First-principles data

crystal, case, functional, remark, result
layered hexagonal (held flat) ZnO with Be on 8.33% of the cation sites, "clamped to the wurtzite phase's (0001) plane at 0% biaxial strain, one quasi-random Zn44Be4O48 cell", r²SCAN+rVV10, not checked against measurements, lattice constant a 3.178 Å; unit-cell parameter c 4.915 Å
polar Pca2₁ phase of ZrO2 with 6.25 cat.% Sr and 12.5 cat.% Ta, "stress-free, one quasi-random Zr26Ta4Sr2O64 cell", r²SCAN+rVV10, not checked against measurements, lattice constant a 5.281 Å; unit-cell parameter b 5.069 Å; unit-cell parameter c 5.121 Å
"sphalerite-type ZnO with Li and Al occupying 8.33% and 8.33% of the cation sublattice, respectively", "stress-free, one quasi-random Zn40Li4Al4O48 cell", DFT (PBEsol), not checked against measurements, lattice constant a 4.513 Å
"Sr/Sn co-substituted AlN in the layered hexagonal phase, kept flat, with cation-site fractions of 8.33% and 8.33%, respectively", "stress-free, one quasi-random Al40Sr4Sn4N48 cell", r2SCAN meta-GGA, not checked against measurements, lattice constant a 3.399 Å; unit-cell parameter c 4.378 Å
rock-salt CaO with 2 Mg for Ca in 16 formula units, "one quasi-random cell, stress-free, space group Fmmm, pseudocubic axes a ≤ b ≤ c", DFT (PBEsol), not checked against measurements, a 4.706 Å; b lattice parameter 4.706 Å; c-axis length 4.706 Å; volume per formula unit 26.06 Å³; maximum deviation of the cell angles from 90° 0.1 degrees
layered hexagonal (held flat) Zn0.67Mg0.33O with Al on 4.17% of the cation sites and compensating vacancies on 2.08% of the cation sites, "stress-free, one quasi-random Zn29Mg16Al2O48 cell", DFT (PBEsol), not checked against measurements, lattice constant a 3.436 Å; unit-cell parameter c 4.338 Å
"TiO2 in the rutile structure with Ti partially replaced by Zn and Ta (2 and 4, respectively, in 12 formula units)", "lowest arrangement found, stress-free, space group Cmmm, the ideal rutile cell's axes a ≤ b", DFT (PBEsol), not checked against measurements, a 4.659 Å; b lattice parameter 4.659 Å; c-axis length 3.008 Å; volume per formula unit 32.65 Å³; maximum deviation of the cell angles from 90° 0.4 degrees
"Mg/Ge co-substituted GaN in the layered hexagonal phase, kept flat, with cation-site fractions of 4.17% and 4.17%, respectively", "stress-free, one quasi-random Ga44Mg2Ge2N48 cell", DFT-LDA, not checked against measurements, lattice constant a 3.287 Å; unit-cell parameter c 4.644 Å
zinc blende GaN with As on 4.17% of the anion sites, "stress-free, Ga48N46As2 cell", DFT-LDA, not checked against measurements, lattice constant a 4.503 Å
layered hexagonal (held flat) BeO with Mg on 4.17% of the cation sites, "stress-free, one quasi-random Be46Mg2O48 cell", r2SCAN meta-GGA, not checked against measurements, lattice constant a 2.709 Å; unit-cell parameter c 5.283 Å
"sphalerite-type GaN with Zn and W occupying 6.25% and 2.08% of the cation sublattice, respectively", "stress-free, one quasi-random Ga44Zn3WN48 cell", r2SCAN meta-GGA, not checked against measurements, lattice constant a 4.512 Å
perovskite SrTiO3 with 2 Na for Sr and 1 O vacancy in 8 formula units, "lowest arrangement found, stress-free, space group P1, pseudocubic axes a ≤ b ≤ c", DFT (PBEsol), not checked against measurements; its symmetry isn't settled, a 3.868 Å; b lattice parameter 3.877 Å; c-axis length 3.897 Å; volume per formula unit 58.44 Å³; mean octahedron–anion–octahedron bond angle 170.6 degrees; maximum deviation of the cell angles from 90° 0.1 degrees
"cubic rocksalt (B1) GaN with beryllium and germanium substituting 8.33% and 8.33% of the cations, respectively", "stress-free, one quasi-random Ga40Be4Ge4N48 cell", r²SCAN+rVV10, not checked against measurements, lattice constant a 4.200 Å
"layered hexagonal phase of AlN with silicon on 6.25% of the cation sites and a compensating cation-vacancy concentration of 2.08% of those sites, constrained to stay flat", "clamped to the wurtzite phase's (0001) plane at -3% biaxial strain, one quasi-random Al44Si3N48 cell", r2SCAN meta-GGA, not checked against measurements, lattice constant a 3.005 Å; unit-cell parameter c 4.720 Å
B3-type Zn0.67Mg0.33O:La with cation-site occupancies of 12.5% La and 6.25% compensating vacancies, "stress-free, one quasi-random Zn23Mg16La6O48 cell", r2SCAN meta-GGA, not checked against measurements, lattice constant a 4.633 Å
"cubic rocksalt (B1) AlN with indium and yttrium substituting 8.33% and 8.33% of the cations, respectively", "stress-free, one quasi-random Al40In4Y4N48 cell", DFT-LDA, not checked against measurements, lattice constant a 4.165 Å
RP Ba4Zr3O10, "(001) film at +2% biaxial strain, space group Cmce, the ideal Ruddlesden-Popper cell's axes a ≤ b", DFT (PBEsol), not checked against measurements; its symmetry isn't settled, a 4.266 Å; b lattice parameter 4.266 Å; c-axis length 29.610 Å; volume per formula unit 269.43 Å³; mean octahedron–anion–octahedron bond angle 173.2 degrees
"Zn/Hf co-substituted AlN in the layered hexagonal phase, kept flat, with cation-site fractions of 8.33% and 8.33%, respectively", "clamped to the wurtzite phase's (0001) plane at 0% biaxial strain, one quasi-random Al40Zn4Hf4N48 cell", r²SCAN+rVV10, not checked against measurements, lattice constant a 3.162 Å; unit-cell parameter c 4.525 Å
"ZrO2:S in the polar Pca21 orthorhombic phase, 1.56% anion-site substitution", "stress-free, Zr32O63S cell", DFT (PBEsol), not checked against measurements, lattice constant a 5.273 Å; unit-cell parameter b 5.068 Å; unit-cell parameter c 5.077 Å
"Ti-site co-substituted CaTiO3 perovskite (1 Ga + 1 Ta, 8-f.u. cell)", "lowest arrangement found, stress-free, space group P1, pseudocubic axes a ≤ b ≤ c", DFT-LDA, not checked against measurements, a 3.769 Å; b lattice parameter 3.785 Å; c-axis length 3.786 Å; volume per formula unit 53.99 Å³; mean octahedron–anion–octahedron bond angle 152.4 degrees; maximum deviation of the cell angles from 90° 1.3 degrees
polar Pca2₁ phase of HfO2 with 6.25 cat.% Si and 6.25 cat.% Ti, "stress-free, one quasi-random Hf28Si2Ti2O64 cell", DFT (PBEsol), not checked against measurements; the polar phase is strongly distorted, lattice constant a 5.291 Å; unit-cell parameter b 4.968 Å; unit-cell parameter c 5.018 Å
"layered hexagonal phase of Zn0.67Mg0.33O with aluminum on 8.33% of the cation sites and a compensating cation-vacancy concentration of 4.17% of those sites, constrained to stay flat", "stress-free, one quasi-random Zn26Mg16Al4O48 cell", DFT-LDA, not checked against measurements, lattice constant a 3.379 Å; unit-cell parameter c 4.275 Å
"sphalerite-type AlN with Mg and Sn occupying 25% and 25% of the cation sublattice, respectively", "stress-free, one quasi-random Al24Mg12Sn12N48 cell", DFT-LDA, not checked against measurements, lattice constant a 4.554 Å
zinc blende Al0.75Sc0.25N with C on 2.08% of the anion sites and O on 2.08% of the anion sites, "stress-free, one quasi-random Al36Sc12CN46O cell", DFT (PBEsol), not checked against measurements, lattice constant a 4.497 Å